Calculated properties

Formula & System & Functional & Remark & Relative energy with respect to the NaCl-type structure [meV per formula unit] \\
\hline
wurtzite CaO:Zn with 1 Zn on the Ca sublattice, 16 formula units per cell & at zero stress & LDA & not checked against measurements; the wurtzite cell's phonons weren't tested & 198.1 \\